Q: What does r²SCAN+rVV10 give for Nb replacing W in monoclinic WSnS4 (space group Cm) (site fraction 1/6)?
A: The N(E) within ~0.4 eV of EF is 0.309 states/eV per atom.

Task: estimate the HSE06 result for monoclinic Cs2CaCd2S4 (space group C2/m).
Answer: cell volume per atom 29.5 Å³/atom

Q: What does HSE06+D3(BJ) give for a neutral Br monovacancy in monoclinic TaOCl2Br (space group C2/m) (supercell of 30 atoms)?
A: The calculated maximum gap around the Fermi energy is 2.009 eV, the calculated electronic gap between occupied and empty levels is 1.438 eV, the total spin magnetic moment of the cell is 1 μB and the largest single-site spin moment (m_max) is 0.206 μB.

Q: What does HSE06 give for a neutral Ga-on-P antisite defect (site 1 of 2) in monoclinic ordered GaP0.5As0.25Sb0.25 (space group Pm) (32-atom simulation cell, with respect to the elemental phases) (remark: doubtful: it includes the strain energy of another functional's geometry)?
A: The formation energy is 2.17 eV.

Q: What does r²SCAN give for the (101) surface of GdFe2B2 (space group I4/mmm) (13.4 Å film)?
A: The net magnetic moment μ is 2.04 μ_B/atom.

Q: What does r²SCAN give for tetragonal Ti2CoZn(110) surface (space group P4/mmm) (t_film = 10.6 Å)?
A: The average distance from each atom to its closest neighbor is 2.547 angstrom, the extent of the slab's atomic coordinates along the surface normal is 8.697 angstrom and the shortest interatomic distance d_min is 2.403 angstrom.

Q: What does r²SCAN give for W replacing Mo in hexagonal Nb2Mo2AlC3 (space group P63/mmc) (doped with 6.25% tungsten)?
A: The N(E) within ~0.4 eV of EF is 0.441 states/eV per atom.

Q: What does r²SCAN give for a neutral Ge-on-Si antisite defect (next to 5 Si and 5 W) in orthorhombic W3GeSi5 (space group Fmm2) (27-atom simulation cell, with respect to the elemental phases)?
A: The formation energy is 0.75 eV.

Task: estimate the PET-MAD-S 1.6 (machine-learned potential) result for triclinic AuSbS2 (space group P-1).
Answer: VRH shear modulus G 12.60 GPa, VRH-averaged elastic modulus E 31.52 GPa, polycrystalline Poisson's ratio ν (Hill average) 0.251, longitudinal sound velocity vl (polycrystalline) 2.550 km s⁻¹, polycrystalline transverse sound velocity 1.470 km s⁻¹ and Debye temperature from elastic constants 161.5 K

Task: estimate the DD-PBE0 result for a neutral Fr-on-Tl antisite in Fr4TlF5 (space group I4) (40-atom cell).
Answer: calculated maximum gap around the Fermi energy 7.491 eV and calculated electronic gap between occupied and empty levels 7.491 eV

Task: estimate the MACE-MPA-0 (machine-learned potential) result for Hg replacing Cd in cubic ordered RbMg0.5Cd0.5F3 (space group Fm-3m) (site fraction 1/4).
Answer: substitution energy E_sub 2.39 eV

Task: estimate the HSE06 result for tetragonal CrPd8(110) surface (space group I4/mmm) (t_film = 11.6 Å) (remark: not the ground state; doubtful: it includes the strain energy of another functional's geometry).
Answer: surface formation energy 1.43 J/m²

Q: What does v2-sregTM give for a neutral Sn interstitial in hexagonal Mg6CoSn2 (space group P-62m) (supercell of 27 atoms)?
A: The N(E) within ~0.4 eV of EF is 0.354 states/eV per atom, the spin polarization near EF is -6.37 %, the total spin magnetic moment of the cell is 1.341 μB and the largest single-site spin moment (m_max) is 0.910 μB.

Task: estimate the PBEsol+DMFT result for CoTeBr (space group Pmmn).
Answer: largest lasting magnetic moment of any d shell in the paramagnetic regime 0.283 μB and largest instantaneous d-shell magnetic moment 1.407 μB

Task: estimate the r²SCAN result for AgTlVF6 (space group F-43m).
Answer: N(E) within ~0.4 eV of EF 0.467 states/eV per atom, spin polarization near EF 100 % and largest single-site spin moment (m_max) 1.021 μB

Task: estimate the SevenNet-0 (machine-learned potential) result for Nb2CN (space group P63/mmc).
Answer: cell volume per atom 11.4 Å³/atom

Q: What does PBEsol give for a neutral Ge monovacancy (site 1 of 3) in tetragonal La2Pt3InGe4 (space group P-4m2) (30-atom simulation cell, with respect to the elemental phases)?
A: The formation energy is 1.82 eV.

Task: estimate the PBEsol result for vanadium replacing Zr in a sheet of ZrS2 (doped with 25% vanadium) (remark: doubtful).
Answer: WF 5.84 eV

Task: estimate the PBEsol result for a thin (100)-oriented layer of YbRu2Si2 (thickness ≈ 8 Å, Co substituted for the outermost Ru) (remark: doubtful).
Answer: N(E) within ~0.2 eV of EF 2.060 states/eV per atom

Q: What does HSE06+D3(BJ) give for As substituting for Ge in La2GeI2 (space group R-3m) (1 in 7) (remark: doubtful)?
A: The total spin magnetic moment of the cell is 1 μB.

Q: What does MS-PBEl give for a thin (010)-oriented layer of BaRh2In5 (~8 Å thick, indexed on the ordered crystal's axes, outermost In replaced by Ga)?
A: The N(E) within ~0.2 eV of EF is 0.514 states/eV per atom.

Task: estimate the MS0 result for As replacing vanadium in L12 VPt3 (doped with 12.5% arsenic).
Answer: N(E) within ~0.4 eV of EF 0.915 states/eV per atom, spin polarization near EF 49.06 %, total spin magnetic moment of the cell 9.77 μB and largest single-site spin moment (m_max) 1.747 μB

Task: estimate the vdW-DF-C09 result for hexagonal Nb2SiC (space group P63/mmc).
Answer: N(E) within ~0.4 eV of EF 0.372 states/eV per atom

Q: What does r²SCAN give for beta-PtO2 (space group Pnnm)?
A: The cell volume per atom is 10.7 Å³/atom.

Q: What does HSE06 give for Re replacing Ta in rhombohedral double perovskite Ba2BiTaO6 (site fraction 1/4) (remark: doubtful: it includes the strain energy of another functional's geometry)?
A: The substitution energy E_sub is 6.14 eV.

Q: What does r²SCAN give for rhombohedral Y8SiSe3S4 (space group R-3m)?
A: The N(E) within ~0.4 eV of EF is 0.359 states/eV per atom.

Q: What does PET-OMat-S (machine-learned potential) give for Ca2CdHgGe2 (space group P-4m2)?
A: The cell volume per atom is 24.5 Å³/atom.

Task: estimate the PBEsol result for a neutral Sn-on-Pt antisite in PtSnS (space group Pca21) (24-atom cell, from the pure elements).
Answer: formation energy 2.55 eV

Q: What does r²SCAN give for a neutral Ga monovacancy (site 1 of 2) in orthorhombic Ga2NAs (space group Pmc21) (supercell of 32 atoms)?
A: The N(E) within ~0.4 eV of EF is 0.144 states/eV per atom.

Q: What does r²SCAN+D3(BJ) give for the (001) surface of BaSO4 (space group Pnma) (3.6 Å film)?
A: The surface formation energy is 0.52 J/m².

Task: estimate the rVV10 result for TaS5 (space group P21/m).
Answer: calculated VBM–CBM gap 0.00 eV

Q: What does vdW-DF-cx give for the (11-20) surface of Hf2ZrN2 (space group R3m) (9.6 Å film) (remark: doubtful: it includes the strain energy of another functional's geometry)?
A: The surface formation energy is 2.72 J/m².